Within SevenNet-l3i5 (machine-learned potential), V3W3Sb2 (R32) is found to have a wavenumber of the lowest-lying optical phonon at the Brillouin zone centre (negative if imaginary) of 94.91 cm⁻¹.
C7H6N4S (P-1) was studied in rVV10, where its wavenumber of the lowest-lying optical phonon at the Brillouin zone centre (negative if imaginary) equals 50.58 cm⁻¹.
Within MACE-MPA-0 (machine-learned potential), In3Se2S (Immm) is found to have a wavenumber of the lowest-lying optical phonon at the Brillouin zone centre (negative if imaginary) of 37.42 cm⁻¹.
C38H40Cl6N6O2S2 (P-1) (2 GPa) was studied in r2SCAN+D3(BJ) (remark: doubtful: the cell isn't fully relaxed), where its wavenumber of the lowest-lying optical phonon at the Brillouin zone centre (negative if imaginary) equals 35.29 cm⁻¹.